| formula | space group | functional | GH [GPa] | E_VRH [GPa] | elastic constant C11 [GPa] | elastic constant C12 [GPa] | elastic constant C13 [GPa] | elastic constant C33 [GPa] |
|---|---|---|---|---|---|---|---|---|
| In4P2AsN | R3m, rhombohedral | GFN1-xTB (tight binding) | 15.93 | 43.94 | 91.08 | 46.63 | 42.30 | 102.2 |